Simulation summary

Task: estimate the PBEsol result for a single Pt adatom on the Pt(110) surface (remark: the same calculation in r2SCAN+rVV10 missed its lab check on metal adatoms).
Answer: adsorption energy relative to the free atom (negative = bound) -6.182 eV

Task: estimate the RPBE result for Ir_1 on Ru(10-10) (remark: the same calculation in r2SCAN+rVV10 missed its lab check on metal adatoms; the program warned about an electronic state; the slab's magnetism may be an artefact).
Answer: adsorption energy relative to the free atom (negative = bound) -5.998 eV

Q: What does PBEsol give for a single Ru adatom on Cu(100) with Pd in a quarter of its top layer (remark: the same calculation in r2SCAN+rVV10 missed its lab check on metal adatoms; the added element's arrangement is assumed)?
A: The adsorption energy relative to the free atom (negative = bound) is -4.418 eV.

Task: estimate the RPBE result for a single Mo adatom on a pseudomorphic two-layer Ag film on Mo(110) (remark: the same calculation in r2SCAN+rVV10 missed its lab check on metal adatoms; a lower site may have been missed; the added element's arrangement is assumed).
Answer: adsorption energy relative to the free atom (negative = bound) -1.727 eV

Q: What does RPBE give for a single Cu adatom on W(110) with In in a quarter of its top layer (remark: the same calculation in r2SCAN+rVV10 missed its lab check on metal adatoms; the added element's arrangement is assumed)?
A: The adsorption energy relative to the free atom (negative = bound) is -2.966 eV.

Task: estimate the PBEsol result for a single Ir adatom on Ta(110) (remark: the same calculation in r2SCAN+rVV10 missed its lab check on metal adatoms).
Answer: adsorption energy relative to the free atom (negative = bound) -8.989 eV

Q: What does r²SCAN+rVV10 give for an individual Rh ad-atom on Rh(111) whose topmost layer has one in four atoms replaced by Zr (remark: this method missed its lab check on metal adatoms; the program warned about an electronic state; the slab's magnetism may be an artefact; the added element's arrangement is assumed)?
A: The adsorption energy relative to the free atom (negative = bound) is -4.673 eV.

Q: What does r²SCAN+rVV10 give for Zn adatom on bare TiN(111), Ti-terminated (remark: this method missed its lab check on metal adatoms; the slab's magnetism may be an artefact)?
A: The adsorption energy relative to the free atom (negative = bound) is -1.911 eV.